1. Pd5Se4 (space group P2, No. 3): DFT (r2SCAN) volume 20.4 A^3/atom
2. Ca15EuO32 (space group I4/mmm, No. 139): DFT (r2SCAN) highest Γ-point phonon frequency without LO–TO splitting 920 cm⁻¹
3. O5Ti2V (space group C2/c, No. 15): r2SCAN+U ρ_calc 4.40 g/cm^3, formation energy with respect to competing phases 11 meV per atom
4. CsHf4Si6Te2 (space group Cmmm, No. 65): r2SCAN+rVV10 elastic shear modulus 61 GPa, tensile modulus 149 GPa